Ag1 Bi1 Sr1 in F-43m, (1 1 0) face, d$_{slab}$ = 7.5 Å / DFT-HSE06 / EA: 3.27 eV
Bi1 In3 S6 in P2$_1$/m, (0 1 0) face, d$_{slab}$ = 7.7 Å / HISS+SOC / EA: 4.52 eV
MgCd2STe2 in P3m1, (11-20) surface, 8.8 Å film / DFT-r2SCAN / EA: 3.79 eV
Bi1 Ge1 Li1 Te3 in P3m1, (11-20) face, d$_{slab}$ = 4.3 Å / DFT-r2SCAN / EA: 3.46 eV
As2 K2 Pt1 in Cmcm, (1 0 0) face, d$_{slab}$ = 6.3 Å / DFT-PBEsol / EA: 1.32 eV
Ba2 F6 Ni1 in P-3m1, (10-10) face, d$_{slab}$ = 9.9 Å / DFT-r2SCAN / EA: 0.84 eV
ordered In$_{0.75}$Al$_{0.25}$As in P3m1, (11-20) face, d$_{slab}$ = 4.2 Å / DFT (LDA) / EA: 3.70 eV
As2 Cd1 Na4 in R-3m, (11-20) face, d$_{slab}$ = 12.8 Å / HISS / EA: 3.00 eV
Pt3TeS5 in Cm, sheet, 2 layers / HSE06+D3(BJ) (remark: doubtful) / EA: 4.05 eV
Hf1 Se4 Te1 in C2/m, 2D sheet, thickness of 2 layers / DFT (LDA) / EA: 4.94 eV
H6 K1 Rh1 Sr1 in F-43m, (1 1 0) face, d$_{slab}$ = 10.8 Å / HISS / EA: 1.56 eV
Hf1 S8 Sn2 Zr1, (100) slab, thickness ≈ 12 Å, Te substituted for the outermost S / DFT-HSE06 / EA: 5.08 eV
Sr1 Te3 in P-42$_1$m, (1 0 0) face, d$_{slab}$ = 15.5 Å / DFT-PBEsol / EA: 4.10 eV
Ag2 Cd1 Ge1 Se3 Te1 in Cm, (0 1 0) face, d$_{slab}$ = 12.6 Å / DFT (LDA) / EA: 5.02 eV
H2 Li1 N1 in C2/c, 2D sheet, 1-layer-thick film / DFT (LDA) / EA: 1.71 eV
As2 Ba3 Bi1 Na3 in P-62m, (10-10) face, d$_{slab}$ = 21.2 Å / DFT-PBEsol / EA: 1.81 eV